PbYCl5 [P21/c] by r²SCAN+rVV10 -> formation energy per atom -2.2 eV per atom